Simulation summary

a shorted capacitor of polar (Pca21) ZrO2 (001) between N-ended MoN(0001) electrodes, 8 cation planes thick, NiAs-type MoN strained to fit the film, abrupt single-domain model, polarization counted from cubic fluorite | HSE06 band edges on the r2SCAN+rVV10 line-up (remark: this method missed its lab check; the electrode is strained by up to 7.6%; an electrode reconstructed) | Φp (P pointing toward the interface): 1.78 eV